DFT results

We ran RPBE on r2SCAN+rVV10 geometries on single Re adatom on a free-standing pristine 1T-PtS2 monolayer (remark: not checked against measurements; assumes that the spin changes freely; at its deepest site the atom has taken the place of one Pt, which it pushed off) and found that its activation energy for penetration of the sheet from its lowest-energy site is 1.73 eV.
We ran r²SCAN on an O atom (bonded to 1 In and 3 Zn; 3.60 Å from the defect) at an O vacancy (charge 0; the missing O was bonded to 2 In and 1 Zn; nearest metals Zn at 1.6 Å, In at 1.7 Å, In at 1.8 Å, In at 3.3 Å and Zn at 3.6 Å) in amorphous In-Zn oxide (In:Zn = 1:2) (remark: such values missed their lab check; a learned potential made the glass) and found that its ¹⁷O C_Q is 2.25 MHz and its EFG asymmetry parameter η is 0.55.
We ran DD-r2SCAN on a nearest-neighbor O_{N}–V_{N} pair in beta-Si3N4 (3-fold Si-coordinated N site (mean distance 1.73 Å) and 3-fold Si-coordinated N site (mean distance 1.74 Å), total magnetic moment 0 μB for q = +2 and 1 μB for q = +1, metastable configuration for q = +1) (remark: one charge is never the lowest (negative U); the pair isn't bound at some charges; such values missed their lab check) and found that its photoluminescence linewidth at 0 K for recombination of a conduction-band electron with the defect in charge state +2 is 0.56 eV and its 0 K emission peak width (FWHM) for capture of a VBM hole by the +1 charge state is 0.57 eV.
When rutile TiO2 with 3 substitutional B_Ti and 1 interstitial B in 12 formula units (lowest in energy of the configurations sampled, zero-stress P1 structure, undistorted rutile axes a ≤ b, monodomain at 0 K with strain held fixed) is calculated with LDA (remark: the same calculation in r2SCAN+rVV10 missed its lab check; the rutile cell is partly reconstructed; the rutile cell can't hold a distortion that may lower it; the cell is polar, so this may be a frozen ferroelectric's response; undoped rutile TiO2 comes out much too soft), the smallest eigenvalue of the static dielectric tensor is 34.8, the middle principal value of the diagonalised static permittivity tensor is 36.4 and the highest principal value of the static permittivity tensor is 61.2.